Computed values

DFT (LDA) gives Na2PtSe2 [Cmc2_1] (uniaxially strained by -1.2% along [010]) a cell volume per atom of 21.0 Å³ per atom. HISS gives Ti2Rh4SiGe [Cmmm] (+1.5% biaxial strain in the (001) plane) a cell volume per atom of 13.8 Å³ per atom. DFT-PBEsol predicts that LaLuS2 [P4/mmm] has an electronic density of states near the Fermi level (within about 0.2 eV) of 0.517 states/eV per atom, an average vF of 6.969 10⁵ m/s, a G_VRH of 40.05 GPa, a polycrystalline Young's modulus (Hill) of 105.8 GPa, a C11 of 150.8 GPa and a C12 of 118.7 GPa. rMGGAC gives In5GaSe3S3 [P3m1] (+1.5% biaxial strain in the (0001) plane) a calculated lowest direct band-gap energy E_dir of 1.414 eV. DFT-PBEsol predicts that Cu7Ge [Fm-3m] has a lowest zone-center optical phonon frequency (negative if imaginary) of 100.2 cm-1, an electron-phonon coupling constant λ of 0.183 and a 300 K electron mean free path of 20.65 nm. DFT-PBEsol predicts that VMnIn [I4mm] has a bulk modulus B of 168 GPa. r2SCAN+SOC predicts that Sn3C [Imm2] has an electronic density of states near the Fermi level (within about 0.2 eV) of 0.204 states/eV per atom. r2SCAN+D3(BJ)-ATM predicts that RbCaAt3 [P6_3/mmc] has a conduction-band effective mass of 0.28 mₑ. TM gives InGaAl3Sb5 [Imm2] a conduction-band effective mass of 0.14 mₑ. DFT-PBEsol gives Na2LiRhCl6 [R3] a lowest zone-center optical phonon frequency (negative if imaginary) of 58.66 cm-1, an average ε∞ of 3.119, a long-wavelength index of refraction (isotropic average) of 1.766 and an optical anisotropy Δn (ne − no) of -0.149. PET-MAD-S 1.6 (machine-learned potential) gives CsCd4Bi3 [P4/mmm] a cell volume per atom of 34.0 Å³ per atom. rMS-RPBEl predicts that AgSc3As2Se2 [P-4m2] has a mh* (harmonic average over directions) of 1.023 mₑ.